Calculated properties

According to optB88-vdW//rev-vdW-DF2, the reaction Mo(EtCp)2* + H* → Mo(EtCp)* + EtCpH* on Mo(110) (EtCpH: 1-ethylcyclopentadiene) (remark: the same calculation in rev-vdW-DF2 missed its lab check; the saddle is only one stage's, and another may be higher; DFT didn't follow the whole path) has an Ea relative to separately adsorbed reactants of 1.65 eV.